formula & theory & remark & distance to the closest Zr atom at the transition state for the easiest surface hop [Å] & height h at the TS of the most favorable hop, above the top atom of the clean surface [Å] & Bader charge at the transition state of the lowest-barrier hop [e] & magnitude of the adatom's Hirshfeld magnetic moment (spin only) at the easiest hop's transition state [Bohr magnetons] \\
\hline
single Ge atom adsorbed on clean ZrN(100) & r2SCAN+rVV10 & the program warned about an electronic state & 2.69 & 2.06 & -0.48 & 0.00 \\